Computed values

According to r²SCAN ΔSCF on r²SCAN+rVV10 geometries, an O atom (bonded to 3 Cu of the surface) of adsorbed atomic O on clean Cu(111) surface (adsorption density 1.14 nm⁻²) (remark: not checked against measurements) has an O 1s binding energy shift relative to O bonded to 2 H in gas-phase H2O, with the work function of the adsorbate-free surface added of -6.37 eV, an O 1s binding-energy shift excluding final-state relaxation, with the pre-adsorption surface work function added (reference: O bonded to 2 H in gas-phase H2O) of 0.16 eV and a core-hole relaxation component of the oxygen 1s binding energy shift relative to O bonded to 2 H in an isolated H2O molecule, vacuum-aligned by adding the work function of the adsorbate-free slab of -6.53 eV.
According to scalar-relativistic PBE0, a neutral Mg atom interacting with a neutral Ca atom in vacuum (lowest electronic state found, relative to the separated-atom limit) (remark: not checked against measurements) has a potential energy of interaction with the atoms 2.6 Å apart of 1.207 eV, a potential energy of interaction with the atoms 2.8 Å apart of 0.628 eV, a potential energy of interaction with the atoms 3 Å apart of 0.261 eV, a potential energy of interaction with the atoms 3.25 Å apart of 0.008 eV and a potential energy of interaction with the atoms 3.5 Å apart of -0.108 eV.
According to HSE06-D3(BJ)//r²SCAN+rVV10 with a ωB97M-V cluster correction, the etch step (*O)2SiF2 + CF2(g) → (*O)SiF2-CF2-*O (CF2 inserting into the Si-O back bond) on hydroxylated (0001) surface of α-quartz SiO2 with 9.7 geminal Si-OH groups per nm² (A_cell = 1.44 nm²) (remark: not checked against measurements) has a reactant adsorption energy (negative if bound) of -0.44 eV and a reaction energy ΔE_r (product relative to isolated reactants) of -0.06 eV.
According to r²SCAN-D4/SMD//B3LYP-D4, the aqueous oxidation of the Si-Ge bond of Si(OH)3-GeH3 (a cluster model of SiGe) by H2O2 (3 further explicit waters, etchant at 1 mol/L, multistep oxidation) (remark: this method missed its lab check; ωB97M-V's barriers for Ge and SiGe are far above those from measured etch rates) has an activation free energy at 25 °C (largest rise from the reactants or any earlier minimum) of 56.0 kJ/mol and a log₁₀(k_TST/s⁻¹) per bond (25 °C, [etchant] = 1 M) of 3.0.
At the r²SCAN+rVV10 level, Lu/Nb co-doped tetragonal HfO2 (P42/nmc) with 3.12% Lu and 3.12% Nb on the cation sites (zero pressure, one Hf30LuNbO64 SQS) shows a volume per cation of 33.04 Å³.
At the PBEsol + Boltzmann transport with a constant mean free path level, C14 Laves phase KNa2 (r2SCAN lattice parameters and atomic positions) (remark: the same calculation in r2SCAN missed its lab check; a lower, magnetic state may exist) shows a single-band carrier concentration at 295 K from the absolute value of the mean R_H of 1.78 ×10²² cm⁻³ and a Hall mobility at 295 K divided by the mean free path in nm of 1.52 cm² V⁻¹ s⁻¹.
At the optB88-vdW//rev-vdW-DF2 level, the dissociation of adsorbed Ta(CH3O)(NH3) to adsorbed Ta(CH3O) and NH3 on N-terminated ε-TaN(10-11) (remark: the same calculation in rev-vdW-DF2 missed its lab check) shows a barrier height from the adsorbed reactant to the transition state of 0.64 eV.
At the BEEF-vdW on rev-vdW-DF2 geometries level, an ordered monolayer of the thiol C2H6S (R-SH → RS* + ½ H2, R = ethyl) on bare Ta(110) (remark: this kind of calculation missed its lab check) shows a surface density that minimises the energy per adsorbed molecule (3.72, 4.35 and 5.21 compared) of 3.72 molecules/nm².
At the ωB97M-V//r²SCAN+rVV10 level, SiCl4/bixbyite-In2O3(111) (clean surface) (coverage 0.56 per nm², reacted: split into SiCl3 (on O) and Cl (on In), 1 Si-Cl bond opened) (remark: not checked against measurements; other products may be lower) shows an E_ads for reactive adsorption from the gas phase (negative if exothermic) of -3.42 eV.
According to ωB97X-D3(BJ), gaseous GeH(NH2)2 (name: diamidohydridogermanium) has a Ge(center)–H(ligand) distance of 1.558 Å, a Ge(center)–N(ligand) distance of 1.848 Å, a smallest H–Ge–N valence angle of 106 degrees, a widest angle at germanium between Ge–H and Ge–N bonds of 109 degrees and an angle subtended at Ge by two N atoms of 104 degrees.
At the transition-state theory on rev-vdW-DF2//r²SCAN+rVV10 (no better than guessing on published processes) level, the initial uptake of HfCl4 after the inhibitor pentanenitrile (100 Pa; a layer with a one-molecule gap in each cell wherever it stays) on bare W(110) versus amorphous SiO2 with 4.1 OH per nm² (precursor at 10 Pa) (remark: this method missed its lab check on sticking probabilities; first steps on ideal surfaces, not a film's selectivity; one patch of a glass that a learned potential made; the slab has a lower form; this approach missed its lab check on selectivity; uptake on W(110) may be too high) shows a log10[uptake rate on W(110) / uptake rate on SiO2] at 150 °C of 0.1 and a log10[uptake rate on W(110) / uptake rate on SiO2] at 250 °C of 0.4.
At the rev-vdW-DF2 level, SiI(ads) on TiSi(210) (Si-term., b < c < a) shows a Bader net charge Q_ads of -0.57 e, a Δφ on adsorption at 0.97 nm² per adsorbate of 0.18 eV and a top harmonic vibrational frequency of the adsorbed species of 273 1/cm.